First-principles data

Crystal; Theory; Remark; Proportion of O atoms with CN = 2 [%]; Proportion of O atoms with CN = 3 [%]; Proportion of O atoms with CN = 4 [%]; Proportion of O atoms with CN = 5 [%]
amorphous Ga-Zn oxide (Ga:Zn = 1:2); DFT (r2SCAN); a learned potential made the glass; 0; 49; 51; 0